Crystal  Space group  Case  Functional  Remark  Result
AgHg2GaS4  I-42m  Ga vacancy  HSE06  further charges may be stable  transition level above valence band (+3/+1) 0.76 eV; transition level below conduction band (+3/+1) 0.43 eV; transition level above valence band (+1/-1) 0.91 eV; transition level below conduction band (+1/-1) 0.28 eV
HfZrO₄  Pc  H in an interstitial position complexed with Y incorporated on the Hf sublattice (Hᵢ–Y_Hf), an ordered alloy  HSE06  -  transition level above valence band (+1/0) 0.43 eV; transition level below conduction band (+1/0) 5.15 eV; transition level above valence band (0/-2) 4.02 eV; transition level below conduction band (0/-2) 1.57 eV
Mg₃CdTe₄  P-4m2  Cd-on-Te antisite (Cd_Te), site 2g at 0 0.5 0.63  r2SCAN+rVV10 with HSE06 band edges  -  transition level above valence band (-1/-2) 2.77 eV; transition level below conduction band (-1/-2) 0.01 eV
half-Heusler ScNiSb  -  C incorporated on the Sb sublattice (C_Sb)  HSE06  -  transition level above valence band (0/-1) 0.02 eV; transition level below conduction band (0/-1) 0.37 eV
chalcopyrite MgSnSb₂  -  O incorporated on the Sb sublattice (O_Sb)  HSE06  -  transition level above valence band (+1/0) 0.32 eV; transition level below conduction band (+1/0) 0.70 eV; transition level above valence band (0/-1) 0.43 eV; transition level below conduction band (0/-1) 0.59 eV
α-Al2O3  R-3c  Zn on Al's site next to a vacancy of Al  HSE06  Zn_Al–v_Al can rearrange into a lower defect  transition level above valence band (-1/-2) 1.82 eV; transition level below conduction band (-1/-2) 6.28 eV; transition level above valence band (-2/-3) 1.97 eV; transition level below conduction band (-2/-3) 6.13 eV
Ag₂CdSnS₄  Pc  Ag vacancy (V_Ag), site 2a at 0.26 0.33 0.75  r2SCAN+rVV10 with HSE06 band edges  -  transition level above valence band (0/-1) 0.10 eV; transition level below conduction band (0/-1) 1.48 eV
AgIn2SbTe2  Cmc21  Sb vacancy  HSE06  -  transition level above valence band (0/-1) 0.07 eV; transition level below conduction band (0/-1) 0.40 eV